formula & case & method & remark & result \\
\hline
adlayer of CHC on the Al termination of Al$_3$Ta(110) & surface cell area 1.4 nm² & rev-vdW-DF2 & not checked against measurements & average formation energy per adsorbate at a coverage of 0.7 nm⁻², relative to gas-phase CH$_4$ and H$_2$ 3.26 eV \\
O-covered Ru(10$\bar{1}$1) surface (atomic O adlayer) & surface cell area 0.93 nm² & optB88-vdW//rev-vdW-DF2 & the surface itself rearranges; a forced packing, past saturation & mean reaction energy per adsorbate for forming the adlayer from O$_2$(g), at 16.2 nm⁻² -2.01 eV \\
H-covered Ni(111) surface (atomic H adlayer) & surface cell area 0.85 nm² & RPBE//rev-vdW-DF2 & not checked against measurements & mean reaction energy per adsorbate for forming the adlayer from H$_2$(g), at 16.5 nm⁻² -0.37 eV; mean reaction energy per adsorbate for forming the adlayer from H$_2$(g), at 18.9 nm⁻² -0.36 eV; mean reaction energy per adsorbate for forming the adlayer from H$_2$(g), at 23.6 nm⁻² -0.23 eV \\
Cp overlayer on the (111) face of rhodium & surface cell area 1.01 nm² & rev-vdW-DF2 & not checked against measurements & average formation energy per adsorbate at a coverage of 1.0 nm⁻², relative to gas-phase CH$_4$ and H$_2$ 3.60 eV; average formation energy per adsorbate at a coverage of 2.0 nm⁻², relative to gas-phase CH$_4$ and H$_2$ 3.71 eV; average formation energy per adsorbate at a coverage of 3.0 nm⁻², relative to gas-phase CH$_4$ and H$_2$ 3.87 eV; average formation energy per adsorbate at a coverage of 4.0 nm⁻², relative to gas-phase CH$_4$ and H$_2$ 4.30 eV \\